| compound | symmetry | method | result |
|---|---|---|---|
| Mg2Ir2Ge | Immm | r²SCAN | stiffness coefficient c44 32.5 GPa; stiffness coefficient c55 48.4 GPa; stiffness coefficient c66 83.0 GPa |
| BiCuTe2 | Pnma | r2SCAN+rVV10 shifted to the HSE06 gap | refractive index in the long-wavelength limit 4.23; high-frequency relative permittivity 17.9; refractive index at 589 nm 5.14; birefringence Δn at long wavelengths 0.443; Δn at 589 nm 0.917; lowest photon energy with direct absorption coefficient α_dir ≥ 1 μm⁻¹ 1.21 eV |
| La4OsRhCl2 | P2/m | r2SCAN+rVV10 | average QTAIM atomic volume of La 24.3 Å³; average QTAIM atomic volume of Os 32.1 Å³; average QTAIM atomic volume of Rh 30.6 Å³; average QTAIM atomic volume of Cl 30.7 Å³ |
| ZnTiTeO6 | P-31c | r2SCAN shifted to the HSE06 gap | lowest photon energy with direct absorption coefficient α_dir ≥ 1 μm⁻¹ 4.39 eV; theoretical offset of the absorption onset above the band gap 0.27 eV; lowest photon energy with direct absorption coefficient α_dir ≥ 10 μm⁻¹ 4.61 eV; coefficient of direct absorption for 589 nm light 0.00 per μm; ideal solar cell efficiency for a 0.5 μm thick absorber with direct absorption only 0.0 % |